At the r²SCAN level, CoAs2 (P21/c) shows a mean atoms-in-molecules (AIM) charge on Co of 0.14 e and a mean atoms-in-molecules (AIM) charge on As of -0.07 e.